First-principles data

compound; symmetry; case; method; remark; result
Cr3Si-type PtNb₃; -; Ni substituting for Pt (Ni_Pt), substituted fraction x = 1/8; r²SCAN; -; substitution energy 1.5 eV
Al₂Rh₂FeMnTi₂; P-4m2; -; r²SCAN; -; "density of states within about 0.4 eV of the Fermi level 0.442 states/eV per atom; spin polarisation near the Fermi level -78.11 %; largest spin moment on one atom 1.541 μB"
HfFe2Al; Immm; -; HSE06; doubtful: the cell isn't fully relaxed; calculated band gap 0.0 eV
TaLaMg₂N₄; Pmn2₁; As substituting for N (As_N) (site 1 of 3), substituted fraction x = 1/16; PET-MAD-S 1.6 (machine-learned potential); -; substitution energy 1.5 eV
Co₆Fe₅Mn; C2/m; Pt substituting for Co (Pt_Co) (next to 6 Fe and 2 Mn), substituted fraction x = 1/12; HSE06; doubtful: it includes the strain energy of another functional's geometry; substitution energy -0.7 eV
GaAlAg₂S₄; I-4; -; r2SCAN+D3(BJ); doubtful: it includes the strain energy of another functional's geometry; formation energy -0.8 eV per atom
Al₄InAsPSb₃; Cm; -; PET-MAD-S 1.6+D3(BJ) (machine-learned potential); -; bulk modulus 58 GPa
Ca2O2Cl3; C2/m; -; PBEsol; -; calculated band gap 0.0 eV